DFT results

When a neutral Ta vacancy (VTa) in InTa3 in Pm-3n, #223 (supercell size: 32 atoms, chemical potential limit: Ta-rich) is calculated with DFT-r2SCAN, the formation enthalpy is 1.92 eV. When a Cu dopant on an Ir site (CuIr) (4-fold site) in Ir5TiMg2B2 in P4/mbm, #127 (sublattice concentration 1/20) is calculated with BEEF-vdW (remark: doubtful: it includes the strain energy of another functional's geometry), the substitution energy is 1.24 eV. We ran WC on CoZr2Si2 in C2/m, #12 and found that its density of electronic states g(E) within roughly 0.2 eV on either side of the Fermi level is 0.721 states/eV per atom. We ran SCAN0 on a neutral As vacancy (VAs) (site 4 of 4) in Al5InAs6 in R3, #146 (cell size N_atoms = 24) and found that its calculated highest occupied to lowest unoccupied eigenvalue gap is 0.000 eV and its largest atomic spin magnetic moment is 0.089 Bohr magnetons.